Calculated properties

According to a mean-field microkinetic model on optB88-vdW//rev-vdW-DF2 (worse than guessing on published processes), thermal ALD of TiSi2 on Si-terminated C54-TiSi2(111) from TiCpCl3, then Si2Cl6, then H2 (doses: 10 Pa for 2 s then 100 Pa for 10 s then 100 Pa for 10 s, with 5 s purges) (remark: this model missed its lab check; the model has no sink for the precursor's carbon, so any that stays limits growth; saturation is unsure, as dense layers rebuild the surface; no growth of TiSi2, with solid SiC favoured; that may be false, as this functional puts deposition too far uphill) has a net Si growth per cycle (200 °C) of 0.00 atoms/nm² and a net Ti growth per cycle (200 °C) of 0.00 atoms/nm².

According to a mean-field microkinetic model on r2SCAN+rVV10//rev-vdW-DF2 (worse than guessing on published processes), the thermal ALD process for WSi2 with WCl6 as the first precursor and SiH3CH3 as the second reactant on Si-terminated tetragonal WSi2(112) (doses: 10 Pa for 2 s then 100 Pa for 10 s, with 5 s purges) (remark: this model missed its lab check; some by-products' volatility is assumed; saturation is unsure, as dense layers rebuild the surface; no growth of WSi2; that may be false, as this functional puts deposition too far uphill) has a net Si growth per cycle (300 °C) of -0.0060 atoms/nm² and a net W growth per cycle (300 °C) of 0.00 atoms/nm².

According to a mean-field microkinetic model on RPBE//rev-vdW-DF2 (worse than guessing on published processes), thermally driven ALD of TaSi2 on Si-terminated TaSi2(10-12) with (η⁵-C5H5)Ta(CO)4 in the first half-cycle and Si3H8 in the second (doses: 10 Pa for 2 s then 100 Pa for 10 s, with 5 s purges) (remark: this model missed its lab check; the model has no sink for the precursor's carbon, so any that stays limits growth; saturation is unsure, as dense layers rebuild the surface; no growth of TaSi2; that may be false, as this functional puts deposition too far uphill) has a net Si growth per cycle (400 °C) of 0.00 atoms/nm² and a net Ta growth per cycle (400 °C) of 0.00 atoms/nm².